Simulation summary

CdInAlO4 in R3m (+0.75% biaxial strain in the (0001) plane) was studied in PBEsol, where its average electron effective mass equals 0.21 mₑ.
PdPtSi2Ti2 in Pmn2_1 (+3% biaxial strain in the (100) plane, other dimensions held) was studied in r2SCAN, where its strain energy E_s equals 32.62 meV per atom and its mean biaxial stress (tension positive) equals 11.27 GPa.
Within LDA, ordered Mg0.5Zn0.5O in P4/mmm (+2% uniaxial strain along [100]) is found to have a lowest zone-centre optic mode frequency (negative when imaginary) of 179.2 cm-1 and a mean clamped-ion dielectric constant of 4.173.
Within PBE, C5Si4V in Imm2 (remark: doubtful: it includes the strain energy of another functional's geometry) is found to have an E_form of -0.08 eV per atom.
Within PBEsol, HfO6SnSr2 in P4/mmm (at 2.5 GPa) is found to have a lattice parameter along the a axis of 5.729 angstrom, a cell parameter along the c axis of 4.075 angstrom, a density of 7.058 g cm⁻³ and an avg. NN distance r_NN of 2.195 angstrom.
Co2FeMn in Imm2 (+1.2% biaxial strain in the (001) plane) was studied in PBEsol, where its lattice parameter along the a axis equals 2.825 angstrom, its unit-cell edge length b equals 4.006 angstrom, its cell parameter along the c axis equals 7.959 angstrom, its density equals 8.433 g cm⁻³, its avg. NN distance r_NN equals 2.421 angstrom and its minimum first-shell distance around Fe equals 2.406 angstrom.
ordered Ta0.5Nb0.5VO5 in Pm (+1.2% biaxial strain in the (100) plane) was studied in PET-OMAD-S (machine-learned potential), where its mean atomic volume equals 13.1 Å^3/atom.
Ca2O3Zn in Immm (+3.6% biaxial strain in the (001) plane) was studied in PET-OMat-S (machine-learned potential), where its mean atomic volume equals 13.5 Å^3/atom.
Within SCAN, a sheet of Ga4Se3S is found to have an average electron effective mass of 0.25 mₑ.
Ga4NP3 in R3m was studied in r2SCAN, where its E_form equals -0.36 eV per atom.
Within PBEsol, Ga2N4ScY in Pm is found to have an E_form of -1.07 eV per atom.
Within LDA, ordered InP0.75As0.25 in I-42m is found to have a hole effective mass (harmonic mean over directions) of 0.075 mₑ, a modulus of rigidity (Hill average) of 32.56 GPa, an E_VRH of 84.23 GPa, an elastic stiffness constant C11 of 96.53 GPa and an elastic stiffness constant C12 of 53.80 GPa.
CuI2Li in P4/mmm was studied in SevenNet-l3i5 (machine-learned potential), where its incompressibility equals 34 GPa.
LaNaO6Zr2 in Pmm2 (at 3 GPa) was studied in PBE, where its distance from lanthanum to the furthest atom in its first coordination sphere equals 2.747 angstrom and its relative volume change equals -2.274 %.
Within SevenNet-0 (machine-learned potential), GeMn6Pb in P-6m2 is found to have a mean atomic volume of 13.7 Å^3/atom.
Pb3S2Se in P-3m1 was studied in PBE (remark: without LO-TO splitting), where its highest Γ-point phonon frequency equals 220 cm-1.
Within PET-MAD-S 1.6 (machine-learned potential), Ag5F13Ti2 in C2/m is found to have a mean atomic volume of 13.5 Å^3/atom.
Within PBEsol, RhNiCuAl3 in Amm2 is found to have an electronic density of states near the Fermi level (within about 0.2 eV) of 0.335 states/eV per atom.
Within PBE+D3(BJ), AlCl3 in C2/m is found to have a minimum first-shell distance around Al of 2.329 angstrom and a distance from aluminum to the furthest atom in its first coordination sphere of 2.330 angstrom.
Within vdW-DF, AsO6VZn in Cm is found to have a calculated band-gap energy of 2.24 eV.
CoPtPd2Si4 in Pm (+0.75% uniaxial strain along [001]) was studied in MACE-MPA-0 (machine-learned potential), where its strain energy E_s equals 0.348 meV per atom and its uniaxial stress (tension positive) equals 1.062 GPa.
Within PBE, HfSi4Ta3 in Pmm2 (at 10 GPa) is found to have a mean atomic volume of 15.6 Å^3/atom.
Within PBE, Co3Rh2Ru in P3m1 is found to have a net spin moment of 0.86 μB/atom.
Within PET-OMat-S (machine-learned potential), Ni2PI in P-6m2 is found to have a mean atomic volume of 16.8 Å^3/atom.
Within PBE, ordered Ba1.5Sr1.5GeS in P-4m2 (on the lattice of Ba3Sr3Pb2S2) is found to have an avg. NN distance r_NN of 3.132 angstrom and an average distance from the Ge site to its 12 nearest neighbors of 4.168 angstrom.
Within PBEsol, CN2Nb3 in C2/m is found to have an E_form of -1.03 eV per atom.
Ti2NbN3 in Immm (+2.25% biaxial strain in the (001) plane, other dimensions held) was studied in PBEsol, where its calculated band-gap energy equals 0.00 eV.
Within LDA, CoIn2Ni in P4/mmm (+2% biaxial strain in the (100) plane) is found to have a cell parameter along the c axis of 6.308 angstrom, a density of 9.973 g cm⁻³, an avg. NN distance r_NN of 2.657 angstrom, a minimum first-shell distance around Co of 2.653 angstrom, a distance from cobalt to the furthest atom in its first coordination sphere of 2.653 angstrom and a strain perpendicular to the (100) plane of -2.796 %.
Within PBEsol, Ge7Pb5 in C2 is found to have a mean atomic volume of 25.1 Å^3/atom.
Within LDA, SnPbZr2O6 in Pmm2 (+1.5% uniaxial strain along [010]) (remark: doubtful: it includes the strain energy of another functional's geometry) is found to have a strain energy E_s of 5.720 meV per atom.
Within PBEsol, FeNi2O4 in Fd-3m (+1.5% biaxial strain in the (001) plane, other dimensions held) (remark: doubtful) is found to have an electronic density of states near the Fermi level (within about 0.4 eV) of 0.798 states/eV per atom, a strain energy E_s of 5.706 meV per atom and a mean biaxial stress (tension positive) of 6.934 GPa.
SrMn2B2O6 in I-42m was studied in PBE+U, where its E_form equals -2.65 eV per atom.